First-principles data

formula  space group  case  theory  remark  result
ordered Cd0.8Hg0.2S  Imm2  (001) in-plane biaxial strain of +1%  LDA  -  average volume per atom 25 Å^3/atom
LaGeSi  I-4m2  -  PBE  -  average volume per atom 23 Å^3/atom
Sn2CGe  P3m1  -  r2SCAN+D3(BJ)  doubtful  density of states N(E) averaged over approximately EF ± 0.2 eV 0.161 states/eV per atom; mean carrier speed at the Fermi energy 3.615 10⁵ m/s
TaNbAsP  Imm2  -3% biaxial strain in the (010) plane  PET-OMat-S (machine-learned potential)  -  average volume per atom 16 Å^3/atom
Ag12Sn3Sb  Pmm2  ε_[100] = +1%, uniaxial  PBEsol  -  cell length a 4.801 Å; lattice constant b 5.947 Å; unit cell dimension c 10.26 Å; crystal density 10.05 g/cm³; mean distance to the closest neighbouring atom 2.919 Å; min. Sb–1NN distance 2.965 Å
ordered Sn0.25Si0.75C  Pmm2  -  GFN1-xTB (tight binding)  doubtful  hole conductivity effective mass (directional harmonic mean) 0.847 m_e
ordered Al0.75Ga0.25As  P-43m  +4.5% equibiaxial strain in (111), other strain components zero  r2SCAN  -  hole conductivity effective mass (directional harmonic mean) 0.178 m_e
VS2  -  isolated sheet  MS2  -  maximum local spin moment 0.879 μ_B
LaScY2O6  R3  -  LDA  -  hole conductivity effective mass (directional harmonic mean) 1.522 m_e
PdSi  P63/mmc  -  r2SCAN  -  density of states N(E) averaged over approximately EF ± 0.2 eV 0.453 states/eV per atom; mean carrier speed at the Fermi energy 7.140 10⁵ m/s; isotropic shear modulus μ (Hill approximation) 32.89 GPa; modulus of elasticity (Hill average) 92.36 GPa; ΔE relative to P213 -56.19 meV per atom; Poisson's ratio from the Hill-averaged bulk and shear moduli 0.404
Sn4S3Se4Te  P3m1  -  LDA  -  density of states N(E) averaged over approximately EF ± 0.4 eV 0.421 states/eV per atom
rutile-type CaBr2  -  -  HSE06@PBE  -  calculated minimum direct energy gap 5.816 eV
Ga4TeSeS2  P3m1  -  LDA  -  K0 36 GPa
Li2Sn  Fm-3m  -  PBEsol  -  crystal density 3.216 g/cm³; mean distance to the closest neighbouring atom 2.812 Å; cell length a 6.494 Å; mean Li-site bond distance (CN = 4) 2.812 Å
LiMoS2  R-3m  -  PET-OMAD-S (machine-learned potential)  -  K0 81 GPa
Co4AlSi  P-6m2  -  SevenNet-0 (machine-learned potential)  -  average volume per atom 11 Å^3/atom
Na2CO3  C2/m  +2% biaxial strain in the (010) plane  HSE06@PBE  -  calculated band gap Eg 5.5 eV
ZrMoCS  P-6m2  -  PBEsol  -  density of states N(E) averaged over approximately EF ± 0.2 eV 0.500 states/eV per atom
Fe2Ni  P-3m1  (10-10) in-plane biaxial strain of +1.5%  PBE  -  total magnetic moment per atom 1.9 μB/atom
TaSe2  -  isolated sheet  LDA  -  density of states at the Fermi level 0.709 states/eV per atom
ordered WSe1.75Te0.25  Pm  (001) in-plane biaxial strain of +0.8%  r2SCAN+D3(BJ)  -  average volume per atom 21 Å^3/atom
rock-salt ScN  -  [110] axis strained by -3.6%, remaining dimensions unchanged  PBEsol  -  density of states N(E) averaged over approximately EF ± 0.2 eV 0.034 states/eV per atom; total energy per atom referenced to zero strain 21.12 meV per atom; σ_uniaxial (tensile > 0) -17.48 GPa
Hf2Ti2NbN5  R3m  +1% biaxial strain in the (0001) plane  PBE  -  cell length a 3.147 Å; unit cell dimension c 37.81 Å; crystal density 9.460 g/cm³; mean distance to the closest neighbouring atom 2.199 Å; min. Hf–1NN distance 2.213 Å; maximum first-shell bond length around hafnium 2.264 Å
Ni2Cu5  C2/m  (001) in-plane biaxial strain of -1%  EAM (force field)  -  average volume per atom 12 Å^3/atom
Al3As2Sb  Imm2  (001) in-plane biaxial strain of -1%  PBEsol  -  total energy per atom referenced to zero strain 1.573 meV per atom; mean in-plane stress σ∥ (positive = tensile) -0.997 GPa
ordered W0.75Mo0.25S2  Imm2  +1.6% equibiaxial strain in (010), other strain components zero  GFN1-xTB (tight binding)  -  electron band mass 0.73 m_e
MoSeTe  P-6m2  +2% biaxial strain in the (0001) plane, other dimensions held  rev-vdW-DF2  -  total energy per atom referenced to zero strain 9.764 meV per atom; mean in-plane stress σ∥ (positive = tensile) 3.427 GPa
Sb4As3I3  Cm  -  PBE+D3(BJ)  -  cell length a 21.19 Å; lattice constant b 4.083 Å; unit cell dimension c 7.052 Å; crystal density 5.994 g/cm³; mean distance to the closest neighbouring atom 2.851 Å; β (conventional cell) 97.09 degrees
CrNbS4  P-6m2  at 4 GPa  rVV10  doubtful  density of states N(E) averaged over approximately EF ± 0.2 eV 0.483 states/eV per atom
SrCaIrO4  I4mm  -  MACE-MPA-0 (machine-learned potential)  without LO-TO splitting  highest-frequency Γ mode without LO–TO splitting 722 cm-1
BaRhAgAs2  I-4m2  (001) in-plane biaxial strain of +1.5%  SevenNet-l3i5 (machine-learned potential)  -  total energy per atom referenced to zero strain 1.322 meV per atom; mean in-plane stress σ∥ (positive = tensile) 0.623 GPa
TaS2  Pa-3  -  PET-OMAD-S (machine-learned potential)  doubtful: it includes the strain energy of another functional's geometry  relative energy vs. the 2H polytype 448.2 meV per atom